{"compound": "SnPd2Sr5", "space_group": "Fmmm, orthorhombic", "system": "neutral Sn_i defect, 32-atom simulation cell, with respect to the elemental phases", "method": "PET-MAD-S 1.6 (machine-learned potential)", "remark": "doubtful: a label or description may not fit the structure that was computed", "formation energy [eV]": -0.4}
{"compound": "Ga2YSb", "space_group": "P4/mmm, tetragonal", "system": "neutral H_i defect, 32-atom simulation cell, with respect to the elemental phases", "method": "r²SCAN+D3(BJ)+SOC", "remark": "doubtful: it includes the strain energy of another functional's geometry", "formation energy [eV]": 1.1}
{"compound": "VNb3Ta4C8", "space_group": "P2/m, monoclinic", "system": "neutral Va_Ta defect (site 1 of 3), 32-atom simulation cell, with respect to the elemental phases", "method": "r²SCAN", "formation energy [eV]": 4.2}
{"compound": "Ga2In5P3Sb4", "space_group": "Cm, monoclinic", "system": "neutral Va_Ga defect (site 2 of 2), 42-atom simulation cell, with respect to the elemental phases", "method": "r²SCAN", "remark": "doubtful", "formation energy [eV]": 1.9}
{"compound": "Ni3Pt3Ti2", "space_group": "Pmmm, orthorhombic", "system": "neutral Ti_Pt defect (next to 6 Ni, 2 Pt and 4 Ti), 32-atom simulation cell, with respect to the elemental phases", "method": "r²SCAN", "formation energy [eV]": 1.4}
{"compound": "Mg2Pb5S4Se3", "space_group": "R3m", "system": "neutral S-on-Se antisite (site 2 of 3), 42-atom cell, from the pure elements", "method": "HSE06", "formation energy [eV]": 0.0}
{"compound": "Pt7Ir", "space_group": "Fm-3m, cubic", "system": "neutral Va_Pt defect (next to 12 Pt), Pt-rich case, periodic cell with 32 atoms", "method": "r²SCAN", "remark": "doubtful", "formation energy [eV]": 0.4}
{"compound": "ScYLa2", "space_group": "Cm, monoclinic", "system": "neutral Va_Sc defect, 36-atom simulation cell, with respect to the elemental phases", "method": "LDA", "remark": "doubtful: it includes the strain energy of another functional's geometry", "formation energy [eV]": 1.3}
{"compound": "Ru5Rh", "space_group": "R32", "system": "neutral C interstitial, 24-atom cell, Ru-rich", "method": "r²SCAN+SOC", "remark": "doubtful: it includes the strain energy of another functional's geometry", "formation energy [eV]": 2.0}
{"compound": "V10Si6C", "space_group": "P-31m, trigonal", "system": "neutral Va_V defect (site 1 of 3), 34-atom simulation cell, with respect to the elemental phases", "method": "HSE06", "remark": "doubtful: it includes the strain energy of another functional's geometry", "formation energy [eV]": 2.3}
{"compound": "ordered Ga1.5Al0.5NAs", "space_group": "Pm, monoclinic", "system": "neutral Va_Al defect, 32-atom simulation cell, with respect to the elemental phases", "method": "PBEsol", "formation energy [eV]": 1.2}
{"compound": "AgAu", "space_group": "P-3m1, trigonal", "system": "neutral Ar_i defect, Au-rich case, periodic cell with 36 atoms", "method": "r²SCAN+D4", "remark": "doubtful: it includes the strain energy of another functional's geometry", "formation energy [eV]": 6.9}
{"compound": "Al2Nb2Ti3C3", "space_group": "R-3m, rhombohedral", "system": "neutral Nb_Al defect, 40-atom simulation cell, with respect to the elemental phases", "method": "r²SCAN", "formation energy [eV]": 1.6}
{"compound": "La4GeAsS2", "space_group": "P2/m, monoclinic", "system": "neutral Va_S defect (site 2 of 2), 32-atom simulation cell, with respect to the elemental phases", "method": "MACE-MPA-0 (machine-learned potential)", "formation energy [eV]": 4.5}
{"compound": "Ca2Pt3InAl4", "space_group": "P-4m2", "system": "neutral Pt vacancy (5-fold site), 30-atom cell, from the pure elements", "method": "rev-vdW-DF2", "remark": "doubtful: it includes the strain energy of another functional's geometry", "formation energy [eV]": 3.2}
{"compound": "ZnFr4P2", "space_group": "R-3m, rhombohedral", "system": "neutral Va_Fr defect (6-fold site), 28-atom simulation cell, with respect to the elemental phases", "method": "TM", "remark": "doubtful: it includes the strain energy of another functional's geometry", "formation energy [eV]": 1.6}
{"compound": "ordered KHgAs0.5Sb0.5", "space_group": "P3m1, trigonal", "system": "neutral K_i defect, 24-atom simulation cell, with respect to the elemental phases", "method": "PBEsol", "formation energy [eV]": 0.5}
{"compound": "Sn3Mg", "space_group": "I4/mmm, tetragonal", "system": "neutral Va_Mg defect, Mg-rich case, periodic cell with 32 atoms", "method": "BEEF-vdW", "remark": "doubtful", "formation energy [eV]": 0.4}
{"compound": "ordered Hf0.5Zr0.5In0.5Al0.5", "space_group": "P4mm, tetragonal", "system": "neutral Zr_Hf defect, 32-atom simulation cell, with respect to the elemental phases", "method": "PBEsol", "formation energy [eV]": -0.3}
{"compound": "Hf2Zr2S5Te3", "space_group": "P1", "system": "neutral Te vacancy (site 3 of 3), 24-atom cell, from the pure elements", "method": "rev-vdW-DF2", "formation energy [eV]": 3.0}
{"compound": "Ga5InP6", "space_group": "P-4m2, tetragonal", "system": "neutral Ga_P defect (site 2 of 3), 24-atom simulation cell, with respect to the elemental phases", "method": "PBEsol", "formation energy [eV]": 2.0}
{"compound": "AsNbO4", "space_group": "Pc", "system": "neutral O vacancy (site 2 of 4), 24-atom cell, from the pure elements", "method": "PBEsol", "formation energy [eV]": 4.5}
{"compound": "Ga7P3As4", "space_group": "Imm2", "system": "neutral As vacancy (site 4 of 4), 28-atom cell, from the pure elements", "method": "PET-MAD-S 1.6 (machine-learned potential)", "formation energy [eV]": 3.3}
{"compound": "GaPtCa", "space_group": "P-6m2, hexagonal", "system": "neutral B_i defect, 36-atom simulation cell, with respect to the elemental phases", "method": "r²SCAN+SOC", "remark": "doubtful: it includes the strain energy of another functional's geometry", "formation energy [eV]": 0.6}